Hf4Au2CN [P-3m1] by r2SCAN -> volume per atom 16.1 A^3/atom
tetragonal Pt3RhLa2P4 [P-4m2] by r2SCAN -> worst-axis ρ0λ 42.5 ×10⁻¹⁶ Ω m²
NiZn2Al6 [P-62m] by r2SCAN -> worst-axis ρ0λ 16.1 ×10⁻¹⁶ Ω m²
monoclinic Ga2Y4O9 [P21/c] by r2SCAN -> me*[010] 0.48 m_e, conduction-band effective mass along a 0.50 m_e, effective mass of electrons along the ab-plane normal 0.52 m_e
orthorhombic iron germanide [Pnma] by r2SCAN -> orbital-resolved DOS at EF for Fe 3d (eV⁻¹ per Fe atom) 0.45, orbital-resolved DOS at EF for Ge 4s (eV⁻¹ per Ge atom) 0.039, orbital-resolved DOS at EF for Ge 4p (eV⁻¹ per Ge atom) 0.15
triclinic C16H16N2O2 [P-1] by r2SCAN+rVV10 shifted to the HSE06 gap -> 589 nm refractive index for polarization 43° off the c-axis 1.54, index of refraction at 589 nm along a principal axis tilted 31° from a 1.91, principal refractive index at 589 nm (33° from b) 2.20
K3Ca2H7 [I4/mmm] by HSE06 -> calculated band gap Eg 4.38 eV
rhombohedral SnZnAsP [R3m] by r2SCAN -> me* (∥ ab) 0.066 m_e, me*[001] 0.11 m_e